Calculated properties

r2SCAN+rVV10 predicts that PdS6Br2 (P-1) (uniaxial [001] strain of -0.5%) has a maximum first-shell bond length around sulfur of 2.296 Å and a mean transverse normal strain of 0.211 %. HSE gives wurtzite-stannite copper cadmium germanium sulfide (Pmn21) (uniaxial [001] strain of +1.6%) a maximum first-shell bond length around sulfur of 2.565 Å and a mean transverse normal strain of -0.374 %. HSE06+D3 gives AsS2 (C2/m) (uniaxial [010] strain of -1%) a maximum first-shell bond length around sulfur of 2.219 Å and a mean transverse normal strain of 0.186 %. r2SCAN+rVV10 predicts that C2H8N6NiS2 (P21/c) (P = 1 GPa) has a maximum first-shell bond length around sulfur of 1.761 Å and a change in cell volume of -4.260 %. HSE gives Ag4SnSiS6 (Cm) ([100], [010] shear strain component = +1.5%) (remark: doubtful: the result may have an error that comes from the set-up or the analysis) a maximum first-shell bond length around sulfur of 2.601 Å. HSE gives CsNaZnS2 (C2/c) (uniaxial [100] strain of -1.5%) a maximum first-shell bond length around sulfur of 2.415 Å and a mean transverse normal strain of 0.580 %. HSE predicts that SrAg2GeS4 (Pmn21) (biaxial ε_∥ = +3%, (100) plane) has a maximum first-shell bond length around sulfur of 2.564 Å and a strain component in the direction normal to (100) of -3.140 %. r2SCAN+D3(BJ) predicts that WSSe (Pm) (uniaxial [001] strain of +0.75%) has a maximum first-shell bond length around sulfur of 2.418 Å. r2SCAN+D3(BJ) predicts that C6H5N3OS (P21) has a maximum first-shell bond length around sulfur of 1.716 Å. HSE predicts that Ba2YInAg2S2Se4 (C2/m) (-0.75% uniaxial strain along [100]) has a maximum first-shell bond length around sulfur of 3.132 Å and a mean transverse normal strain of 0.172 %. r2SCAN+D3(BJ) gives VSCl (C2/m) (uniaxial [010] strain of -2.4%) a maximum first-shell bond length around sulfur of 2.273 Å and a mean transverse normal strain of 0.502 %. r2SCAN+rVV10 predicts that Pb3CdSSe3 (Imm2) (uniaxial [100] strain of -1%) has a maximum first-shell bond length around sulfur of 2.912 Å and a mean transverse normal strain of 0.255 %.